Computed values

α-quartz SiO2 (P3221), B on Si's site next to N on O's site, charge +1, spin 1/2, about C1 symmetry, nucleus: O with 2 Si at 1.60 to 1.64 Å, 2.88 Å from the atom with the most spin by DD-PBE0 on HSE06 geometries => ¹⁷O isotropic hyperfine coupling constant -2.31 MHz, ¹⁷O anisotropic HFCC A_aniso (A∥ = A_iso + 2A_aniso) -1.12 MHz, ¹⁷O nuclear quadrupole coupling e²Qq/h -6.07 MHz, site spin magnetisation (Voronoi-cell integration) 0.005 electrons